The (112̄0) surface of rhombohedral ordered Hg₀.₅Mg₀.₅Te (space group R3m) (4.6 Å thick layer) was studied in DFT (LDA), where its electron affinity equals 3.82 eV.
A slab model of the (001) surface of InCl (roughly 9 Å in thickness, outermost In sites occupied by Li) was studied in DFT-PBEsol, where its electron affinity equals 3.52 eV.
Within optB88-vdW, the (112̄0) surface of rhombohedral SrHfSbBi (space group R3m) (4.3 Å thick layer) is found to have an electron affinity of 3.51 eV.
Experimentally, CsI (Pm-3m) has an electron affinity of 0.1 eV. The (001) surface of B1 CsI (11.4 Å thick layer) was studied in DFT-PBE, where its electron affinity equals 1.45 eV.
An atomically thin sheet of beta-TeO₂ (space group Pbca) (1L) was studied in revPBE+D3(BJ), where its electron affinity equals 3.27 eV.
An atomically thin sheet of rhombohedral Sb₂SeTe₂ (space group R3m) (2-layer slab) was studied in DFT (LDA) (remark: doubtful), where its electron affinity equals 4.40 eV.
The (001) surface of monoclinic GeO₂ (space group C2/m) (19.2 Å thick layer) was studied in DFT-PBE, where its electron affinity equals 5.88 eV.
Experiment gives HgTe (F-43m) an electron affinity of 5.5 eV. The (110) surface of HgTe (space group F-43m) (11.8 Å film) was studied in DFT-PBE, where its electron affinity equals 4.58 eV.
A neutral germanium monovacancy in a sheet of ordered Sn₀.₅Ge₀.₅S₂ (calculated in a cell of 24 atoms) was studied in LAK, where its electron affinity equals 5.36 eV.
An atomically thin sheet of rhombohedral WSSe (space group R3m) (2-layer slab) was studied in revPBE (remark: doubtful), where its electron affinity equals 3.12 eV.
Within DFT-PBE, the (112̄0) surface of trigonal GaBAs₂ (space group P3m1) (7.4 Å thick layer) is found to have an electron affinity of 4.12 eV.
Within PW91, the (112̄0) surface of rhombohedral LaCuNCl (space group R3m) (8.0 Å thick layer) is found to have an electron affinity of 1.54 eV.
Within r²SCAN+rVV10, an atomically thin sheet of HfTe₂ is found to have an electron affinity of 4.77 eV.
Measurements on CuGaSe2 (I-42d) find an electron affinity of 4 eV. The (110) surface of chalcopyrite CuGaSe2 (space group I-42d) (6.0 Å film) was studied in rev-vdW-DF2, where its electron affinity equals 4.55 eV.
An atomically thin sheet of ordered InTe₀.₇₅S₀.₂₅ was studied in DFT-PBEsol (remark: doubtful), where its electron affinity equals 3.80 eV.
Within r²SCAN+D3(BJ), the (001) surface of monoclinic BaSeS₃ (space group P2₁/m) (13.6 Å thick layer) is found to have an electron affinity of 3.76 eV.
Within HSE06@PBE, a neutral hydrogen monovacancy (site 1 of 2) in a sheet of CaH₄CdO₄ (calculated in a cell of 20 atoms) (remark: doubtful) is found to have an electron affinity of 3.80 eV.
An atomically thin sheet of monoclinic As₂S₃ (space group P2₁/c) (2-layer slab) was studied in PBE+D3(BJ), where its electron affinity equals 3.99 eV.
The (101̄0) surface of hexagonal MgCdZnTe₃ (space group P6₃mc) (7.7 Å thick layer) was studied in DFT (LDA), where its electron affinity equals 3.95 eV.
Within DFT-PBE, a slab model of the (112̄0) surface of ordered Mg₀.₅Zn₀.₅O (thickness ≈ 8 Å, indexed as {110} in the underlying cubic cell, Ge substituted for the outermost Mg) is found to have an electron affinity of 3.49 eV.
The (010) surface of orthorhombic Ga₃P₂As (space group Imm2) (17.8 Å thick layer) was studied in HSE06@PBE, where its electron affinity equals 3.92 eV.
Within DFT-r2SCAN, a sheet of W2MoTe2SSe3 (remark: doubtful) is found to have an electron affinity of 3.68 eV.
An atomically thin sheet of Ga₆Te₃Se₂S was studied in HSE06@PBE (remark: doubtful), where its electron affinity equals 3.87 eV.
Within DFT-r2SCAN, the (11-20) surface of KInS2 (space group R-3m) (3.9 Å film) is found to have an electron affinity of 2.35 eV.
Within rSCAN, the (010) surface of CsRbCu2O4 (space group Amm2) (7.6 Å film) is found to have an electron affinity of 3.38 eV.
Within DFT (LDA), an atomically thin sheet of 1T-HfS₂ (space group P3̄m1) (3-layer slab) is found to have an electron affinity of 5.50 eV.
Within DFT-PBE, the (112̄0) surface of rhombohedral ordered In₀.₈Al₀.₂As₀.₄Sb₀.₆ (space group R3m) (6.8 Å thick layer) is found to have an electron affinity of 4.42 eV.
A neutral zirconium antisite on the hafnium site in a sheet of ordered Hf₀.₅Zr₀.₅STe (calculated in a cell of 36 atoms) was studied in DFT-PBEsol (remark: doubtful), where its electron affinity equals 4.60 eV.
The (100) surface of tetragonal K₅Ba₂Sb₃ (space group I4/mmm) (11.6 Å thick layer) was studied in DFT (LDA), where its electron affinity equals 1.66 eV.
The (11-20) surface of GdInN2 (space group R-3m) (5.2 Å film) was studied in HSE06+D3(BJ), where its electron affinity equals 3.63 eV.
The (112̄0) surface of trigonal LuCuNI (space group P3m1) (7.4 Å thick layer) was studied in PBE+D3(BJ), where its electron affinity equals 2.41 eV.
Within PBE+D3(BJ)+U, an atomically thin sheet of tetragonal ZnSn₃O₄ (space group I4mm) (2-layer slab) (remark: doubtful) is found to have an electron affinity of 3.61 eV.